First-principles data

Compound & Symmetry & Method & Remark & Mo4S5Se3–Re4S5Se3 mixing energy (Pm endmembers as reference) [meV atom⁻¹] \\
\hline
Re3MoS5Se3 & Pm & PBE+D3(BJ) & doubtful: the cell and its end members may not have kept one structure & 20.88 \\